DFT results

formula	space group	system	functional	remark	specific surface energy [J/m²]
RuSi₁₅N₃₂	#148	(10-11) surface plane	r²SCAN	may be polar	3.68
NbPtGe	#62	(111) surface plane	r²SCAN	perhaps lowered by a distortion	1.55